Simulation summary

Compound  Symmetry  Method  Remark  Formation energy from the elements [eV per atom]
Ca1 Ge1 Mg1  #129  PET-OMat-S+D3(BJ) (machine-learned potential)  -  -0.59
Ca1 Ga6 Pd4  #187  HSE06 hybrid DFT  -  -0.71
Mg1 Pt8  #139  HSE06 hybrid DFT  doubtful: it includes the strain energy of another functional's geometry  -0.34
Al3 Ga1 Pt12  #111  r2SCAN meta-GGA  -  -0.67